At the r²SCAN level, substitutional nitrogen (N_O) with additional fluorine near the a-SiO₂/a-InGaZnO₄ heterointerface (6.5 Å into the amorphous InGaZnO4 from interface 1) (remark: one site in one model; a metastable level in HSE06; the glass itself may hold the carrier; includes a wider rearrangement of the stack; an unsure charge correction; its depth differs with its charge; the same calculation in HSE06 missed its lab check) shows a transition level above valence band of amorphous InGaZnO4 (+2/+1) of 0.88 eV.